Computed values

Calculations on the (010) surface of strontium iodide (SrI$_2$) (Pbca, no. 61) (22.7 Å film) with HISS yield an IP of 7.5 eV. With revTPSS, we obtain for a neutral Sc-on-Ga antisite (site 2 of 2) in Sc3Ga3Al2N8 (P-4) (32-atom cell, from the pure elements) (remark: doubtful: it includes the strain energy of another functional's geometry) a formation energy E$_f$ of -1.8 eV. Calculations on lithium indium bismuth selenide (LiIn$_2$BiSe$_2$) (I$\bar{4}$m2, no. 119) with BEEF-vdW (remark: doubtful) yield a density of states within about 0.4 eV of the Fermi energy of 0.120 states/eV per atom. With rVV10, we obtain for Si3GeS8 (P1) a formation enthalpy of -0.7 eV per atom.